Li1 Pb1 Pt1 Y1 (#216) by vdW-DF-cx (remark: without LO-TO splitting) -> top optical phonon 299 cm-1
Br1 Cl1 H1 Li1 (#8) by r2SCAN meta-GGA -> volume 23 Å³/atom
CsZnSb (R3m) by PET-OMat-S (machine-learned potential) -> shear modulus (Hill average) 7.94 GPa, Young's modulus (Hill average) 20.92 GPa, elastic constant C11 55.20 GPa, elastic constant C12 11.93 GPa, elastic constant C13 3.67 GPa, elastic constant C33 31.54 GPa
Ti2Ru3Sb2 (R3m) by GGA-PBEsol -> volume 17 Å³/atom
ordered BaS0.5Te0.5 (#123) by r2SCAN meta-GGA -> volume 39 Å³/atom
Ba1 Ni1 O3 (#186), -1% biaxial strain in the (0001) plane by r2SCAN meta-GGA (remark: doubtful) -> lowest optical phonon at the zone centre (negative if imaginary) 35.23 cm⁻¹, mean electronic relative permittivity 5.637, long-wavelength refractive index (mean over directions) 2.374
Pb1 Si3 (#12), on the lattice of GeSi3 by HSE06 hybrid DFT -> calculated band gap 0.0 eV
2H-ScCuO2 by PBEsol+U (remark: without LO-TO splitting) -> top optical phonon 732 cm-1